{"compound": "Ag2ScNpO6", "space_group": "P21/c, monoclinic", "method": "DFT (r2SCAN)", "field gradient Vzz (Ag) [×10²¹ V/m²]": -4.19, "field gradient's asymmetry (Ag)": 0.78, "field gradient Vzz (Sc) [×10²¹ V/m²]": 0.40, "field gradient's asymmetry (Sc)": 0.60, "quadrupole coupling size (Sc) [MHz]": 2.13, "highest NQR line (Sc) [MHz]": 0.439}
{"compound": "Mg3Pd4Ga", "space_group": "I4/mmm, tetragonal", "method": "DFT (r2SCAN)", "mean Bader charge (Mg) [e]": 1.59, "mean Bader charge (Pd) [e]": -1.29, "mean Bader charge (Ga) [e]": 0.37}